First-principles data

monoclinic Bi2CeLi3 (C2/m, No. 12); TM; electronic density of states near the Fermi level (within about 0.4 eV): 0.416 states/eV per atom; spin polarization ratio near the Fermi energy: 84.07 %; maximum atom-resolved spin moment: 0.983 μ_B
Ru2PtNiAl4 (R-3m), neutral Ni-on-Al antisite (next to 6 Al, 1 Ni, 3 Pt and 4 Ru), 32-atom cell; SG4 (remark: doubtful: the average over energy may be far from the value at the Fermi level itself, and can even change the other way); electronic density of states near the Fermi level (within about 0.4 eV): 0.410 states/eV per atom
UAs (Pm-3m); LDA; electronic density of states near the Fermi level (within about 0.4 eV): 2.534 states/eV per atom; spin polarization ratio near the Fermi energy: 67.04 %; maximum atom-resolved spin moment: 1.947 μ_B [measured: UAs (Fm-3m): ordered moment = 2.2 μB (for U)]
hexagonal Al6FeSi2 (P-62m, No. 189), Ga substituting for Si, 1/6 substitution; PBEsol; electronic density of states near the Fermi level (within about 0.4 eV): 0.382 states/eV per atom
hexagonal HfIn2Pd4Zr (P-6m2, No. 187); rMS-RPBEl; electronic density of states near the Fermi level (within about 0.4 eV): 0.562 states/eV per atom
Nb2WReSe8 (Pmm2), Te substituting for Se (site 3 of 4), 1 in 16; MS-B86bl (remark: doubtful: the cells may differ in a second way, such as a distortion that only some of them made, so their differences needn't come from the stated change); electronic density of states near the Fermi level (within about 0.4 eV): 0.463 states/eV per atom; total magnetization of the cell: 0.609 μ_B; maximum atom-resolved spin moment: 0.329 μ_B
orthorhombic Ag12AuSn3 (Amm2, No. 38), Zn substituting for Sn (site 1 of 2), 1/6 substitution; HSE06; electronic density of states near the Fermi level (within about 0.4 eV): 0.259 states/eV per atom
MoS4V, Cl substituting for S (next to 2 Mo and 1 V) in a sheet, 1/24 substitution; r²SCAN; electronic density of states near the Fermi level (within about 0.4 eV): 0.427 states/eV per atom
monoclinic CHf2Mo4N5 (C2, No. 5), neutral N vacancy (site 2 of 3), cell size N_atoms = 36; PBEsol; electronic density of states near the Fermi level (within about 0.4 eV): 0.387 states/eV per atom
monoclinic AgFe2Pd8 (C2/m, No. 12); HSE12; electronic density of states near the Fermi level (within about 0.4 eV): 0.340 states/eV per atom; spin polarization ratio near the Fermi energy: -44.48 %; maximum atom-resolved spin moment: 3.881 μ_B
δ′-NTi2, Al substituting for Ti, 1/20 substitution; PBEsol; electronic density of states near the Fermi level (within about 0.4 eV): 0.478 states/eV per atom
YbGa2Al2 (I4/mmm), neutral N interstitial, 25-atom cell; SOGGA (remark: doubtful); electronic density of states near the Fermi level (within about 0.4 eV): 0.279 states/eV per atom
orthorhombic IrTa (Pmma, No. 51), Mg substituting for Ir (site 1 of 2), 1/12 substitution; r²SCAN+D3(BJ)-ATM; electronic density of states near the Fermi level (within about 0.4 eV): 0.739 states/eV per atom
tetragonal Nb3Te2 (I4/mmm, No. 139), S substituting for Te, 1/10 substitution; rev-vdW-DF2; electronic density of states near the Fermi level (within about 0.4 eV): 0.567 states/eV per atom
rhombohedral AgAl4Co2 (R3m, No. 160), Mn substituting for Co (3-fold site), 1/8 substitution; PBEsol; electronic density of states near the Fermi level (within about 0.4 eV): 0.632 states/eV per atom; spin polarization ratio near the Fermi energy: -7.83 %; maximum atom-resolved spin moment: 3.134 μ_B
monoclinic Al4TaTi3 (C2/m, No. 12), Zn substituting for Al (site 1 of 2), 1/16 substitution; optB88-vdW; electronic density of states near the Fermi level (within about 0.4 eV): 0.762 states/eV per atom